Simulation summary

crystal; symmetry; theory; result
neodymium osmium boride NdOs2B2; Fddd, no. 70; DFT (r2SCAN); "nearest-neighbour bond length d(Os–B) 2.09 Å; nearest-neighbour bond length d(Nd–B) 2.87 Å"
Lu-Fe-Ga compound LuFe6Ga6; Immm, no. 71; DFT (r2SCAN); formation enthalpy -0.27 eV per atom